First-principles data

r2SCAN+U run on Ta2MoO7 (Cm) finished: density = 6.87 g/cm³, energy above competing phases = 69 meV/atom
r2SCAN+rVV10 run on Mg3BiAs2P (Pnma) finished: density = 4.41 g/cm³, energy above competing phases = 105 meV/atom, cohesive energy = 3.00 eV/atom
r2SCAN meta-GGA run on Sr2YSnN3 (P21/m) finished: density = 5.27 g/cm³, energy above competing phases = 64 meV/atom, cohesive energy = 4.62 eV/atom
r2SCAN+rVV10 run on Ge2Si3Se5 (P-4m2) finished: density = 4.32 g/cm³, energy above competing phases = 91 meV/atom, cohesive energy = 3.89 eV/atom, states at Fermi level = 0.02 per eV per atom